{"compound": "Si: silicon with 2 Si added, structure a590d9", "method": "PBEsol", "ΔE vs. initial structure [eV]": 0.74}